Sr8H8I5Br3 in P4mm by r2SCAN+rVV10 => ρ_calc 4.55 g/cm³, energy relative to competing phases 8 meV/atom, crystal binding energy relative to isolated atoms 3.39 eV/atom
NbS2Br2 in P-1, triclinic by r2SCAN+D4 => electron band mass 1.52 mₑ